First-principles data

a-HfO$_2$/1L-WSe$_2$ heterostructure, W atom (bonded to 5 Se at 2.49 to 2.53 Å and 2 W at 3.08 Å; 2.5 Å from the defect's centre; 3.2 Å into the monolayer WSe2 from the other interface) at a Se vacancy (charge 0; 1.6 Å into the monolayer WSe2 from the interface) in a stack by HSE06 on HSE06+D3(BJ) geometries (remark: one small model of the interface) → intrinsic-atomic-orbital (IAO) charge of W (ground state) 0.32 e